First-principles data

Compound & Space group & System & Functional & Remark & Result \\
\hline
Cu3PS4 & Pmn21 & Pd substituting for Cu (site 1 of 2), 1 in 12 & mBEEF & - & cell spin magnetic moment 1 μ_B; largest atomic spin magnetic moment 0.470 μ_B \\
trigonal F$_{6}$MgZn$_{2}$ & P$\bar{3}$1m, #162 & (10$\bar{1}$0) surface, 8.8 Å thin film & SevenNet-0 (machine-learned potential) & - & specific surface energy 0.64 J m-2 \\
MgPd2Cu & Fm-3m & - & PBEsol & - & formation energy per atom -0.46 eV atom⁻¹ \\
Ta3B4 & Immm & Cl substituting for B (9-fold site), 1 in 20 & SevenNet-l3i5 (machine-learned potential) & - & substitutional energy 4.08 eV \\
Mn2ZnC & R-3m, rhombohedral & (11-20) facet, 8.4 Å thick & PBEsol & - & net magnetic moment μ 1.00 Bohr magnetons per atom \\
triclinic C$_{3}$Si$_{4}$Sn$_{3}$ & P1, #1 & germanium on the carbon site (site 3 of 3), substituted fraction x = 1/9 & r²SCAN & - & substitutional energy -0.33 eV \\
tetragonal Al$_{4}$NiPtRu$_{2}$ & P4/mmm, #123 & (110) surface, 4.3 Å thin film & HSE12 & - & vacuum work function 4.98 eV \\
tetragonal AgCu & P4/nmm, #129 & (100) surface, 4.3 Å thin film & HSE06 & doubtful: it includes the strain energy of another functional's geometry & specific surface energy 1.10 J m-2 \\
monoclinic AsIn$_{3}$P$_{2}$ & C2, #5 & (100) surface, 6.3 Å thin film & PET-OMAD-S (machine-learned potential) & - & specific surface energy 0.65 J m-2 \\
orthorhombic ordered CdS$_{0.875}$Se$_{0.125}$ & Pmm2, #25 & neutral cadmium self-interstitial, pure-element reservoirs, 32-atom supercell & mBEEF & doubtful: it includes the strain energy of another functional's geometry & energy of formation 3.21 eV \\
monoclinic Al$_{6}$As$_{5}$P & C2, #5 & (100) surface, 12.0 Å thin film & HSE06 & - & computed bandgap energy 1.70 eV \\
monoclinic CuLaSrTe$_{3}$ & P2$_{1}$/m, #11 & - & HSE06 & - & lattice parameter along the a axis 9.412 Å; unit-cell edge length b 4.445 Å; unit-cell parameter c 9.793 Å; calculated density 5.569 g cm⁻³; mean nearest-neighbour distance 2.968 Å; β (conventional cell) 101.7 ° \\
tetragonal B$_{2}$Fe$_{2}$N$_{3}$Y$_{3}$ & I4/mmm, #139 & (100) surface, 6.8 Å thin film & HSE06 & doubtful & vacuum work function 2.92 eV \\
tetragonal ordered Ni$_{3}$In$_{0.5}$Ga$_{0.5}$ & P4/mmm, #123 & neutral antisite indium on the nickel sublattice (next to 4 In and 8 Ni), 32-atom host supercell & r2SCAN+rVV10 & - & electronic density of states near the Fermi level (within about 0.4 eV) 0.639 states/eV per atom; electron spin polarization in an energy window around E$_{F}$ -41.19 %; cell spin magnetic moment 5.039 μ_B; largest atomic spin magnetic moment 0.443 μ_B \\
Ti4AuSiN2 & P-6m2, hexagonal & Si-site As, site fraction 1/4 & LDA & - & electronic density of states near the Fermi level (within about 0.4 eV) 0.576 states/eV per atom \\
Be2Y2SiO7 & P-421m & (100) surface, 10.9 Å film & HISS & - & computed lowest direct bandgap 6.269 eV \\
wollastonite-type calcium metagermanate & - & bismuth on the germanium site (site 2 of 3), substituted fraction x = 1/6 & r2SCAN0 & - & computed E$_{gap}$ (HOMO-LUMO) 3.429 eV; cell spin magnetic moment 1 μ_B; largest atomic spin magnetic moment 0.576 μ_B \\
orthorhombic BrCa$_{4}$Cl$_{3}$F$_{2}$H$_{2}$ & Fmm2, #42 & - & SevenNet-0+D3(BJ) (machine-learned potential) & - & V/N 17.2 Å³/atom \\
tetragonal AgAlHg$_{2}$Te$_{4}$ & I$\bar{4}$2m, #121 & - & rev-vdW-DF2 & doubtful: it includes the strain energy of another functional's geometry & formation energy per atom -0.29 eV atom⁻¹ \\
tetragonal europium hydride bromide (EuHBr) & P4/nmm, #129 & - & LDA (VWN) & - & largest atomic spin magnetic moment 6.832 μ_B \\
trigonal ordered PbSn$_{2}$S$_{1.5}$Se$_{1.5}$ & P$\bar{3}$m1, #164 & (10$\bar{1}$0) surface, 7.2 Å thin film & HSE12 & - & CBM depth below vacuum 4.19 eV \\
tetragonal FeGa$_{4}$Ru$_{3}$ & P4/mmm, #123 & - & r²SCAN & doubtful & electron spin polarization in an energy window around E$_{F}$ -21.34 % \\
monoclinic Al$_{2}$Ge$_{2}$O$_{7}$ & C2/c, #15 & - & PBEsol & - & direction-averaged hole mass m$_{h}$ (harmonic mean) 4.442 m_e \\
orthorhombic CdGeRb$_{2}$ & Cmcm, #63 & antimony on the germanium site, substituted fraction x = 1/8 & r²SCAN & - & lattice parameter along the a axis 11.04 Å; unit-cell edge length b 8.537 Å; unit-cell parameter c 6.395 Å; ⟨d⟩ from the doped site to its 2 NNs 2.814 Å; relative change in volume per atom 0.879 % \\